MgBrI (P3m1), +0.8% uniaxial strain along [11-20] by PET-MAD-S 1.6+D3(BJ) (machine-learned potential) -> lowest zone-centre optic mode frequency (negative when imaginary) 80.56 cm-1
Hf2TiSiO8 (I-4m2), -1.2% uniaxial strain along [110] by GGA-PBEsol -> mean atomic volume 11.3 Å^3/atom
Ge1 O8 Si2 Sn1 (Cmm2) by GGA-PBEsol -> lowest zone-centre optic mode frequency (negative when imaginary) 164.6 cm-1
Pb2SnS2Se (Imm2), -1.5% biaxial strain in the (001) plane by DFT-LDA -> mean atomic volume 24.4 Å^3/atom